Computed values

An isolated sheet of AsSbSeTe2 was studied in HSE06, where its calculated E_gap equals 1.05 eV.
MnB2 [No. 191] (+1.6% (0001) biaxial strain) was studied in PBE, where its DOS near E_F (about ±0.4 eV) equals 0.247 states/eV per atom and its maximum site-projected spin moment equals 2.272 μ_B. Measurements on unstrained MnB2 (P6/mmm) find an ordered moment of 2.6 μB (for Mn, 77 K).
In3GaN3As [No. 156] ([0001], [11-20] shear strain component = +4.5%) was studied in PBEsol, where its ⟨d_NN⟩ equals 2.187 Å, its minimum distance from In to its nearest neighbors equals 2.137 Å and its distance from In to its farthest first-shell neighbor equals 2.204 Å.
Mo2SSe3 [No. 187] (+1.5% (0001) biaxial strain) was studied in PBE+D3(BJ), where its V/N equals 19.6 Å³ per atom.
pyrochlore Ca2Ta2O7 was studied in revPBE, where its directional harmonic mean hole mass ⟨1/m_h*⟩⁻¹ equals 1.679 mₑ.
Within r2SCAN, zircon-type HfSiO4 is found to have a minimum optical phonon frequency ω_min at the Γ point (imaginary modes negative) of 145.0 cm-1.
Pb2CGe [P-4m2] was studied in PET-OMAD-S (machine-learned potential), where its V/N equals 24.5 Å³ per atom.
Sn2GeSeTe2 [No. 164] ([0001], [1-100] shear strain component = +2.4%) was studied in PBE, where its ⟨d_NN⟩ equals 2.997 Å, its minimum distance from Te to its nearest neighbors equals 2.997 Å and its distance from Te to its farthest first-shell neighbor equals 3.196 Å.